Simulation summary

With DLPNO-CCSD(T)/CBS//B3LYP-D4 plus ωB97M-V/SMD solvation, we obtain for the aqueous oxidation of the Si-Si bond of Si(OH)3-SiH3 (a cluster model of silicon) by H2O2 with F⁻ (stepwise oxidation mechanism, with 3 additional explicit waters, etchant as a preformed complex at 1 M) (remark: this method missed its lab check) a Gibbs energy of the reactant complex relative to the separated reactants (25 °C) of 7.2 kJ/mol, a Gibbs energy of the first transition state relative to the separated reactants (Si-O forms and 2 H transfers, 25 °C) of 68.5 kJ/mol, a Gibbs energy of the intermediate relative to the separated reactants (adduct, 25 °C) of 55.4 kJ/mol, a Gibbs energy of the second transition state relative to the separated reactants (Si-O forms, Si-Si breaks, O-O breaks and H transfer, 25 °C) of 68.9 kJ/mol and a Gibbs energy of the product complex relative to the separated reactants (25 °C) of -551.3 kJ/mol.